DFT results

Calculations on an Al atom (in C4H10AlO; bonded to O and C, and to 2 N of the surface) of the adsorbed product of the step N-H* + AlMe2(OiPr) → N-AlMe(OiPr)* + CH4 on NH-terminated TiN(111) (1 ML of NH on the sites of the next N layer) (adsorption density 1.08 nm⁻²) with RPBE ΔSCF on r2SCAN+rVV10 geometries (remark: its lab check passed, but had no case like this; an idealized termination; its calibration, in a metal, may not carry over; the product may have lower forms; the hole is probably overscreened in this small cell) yield an Al 2p3/2 BE (vs. EF, one-point calibration to experiment) of 73.33 eV.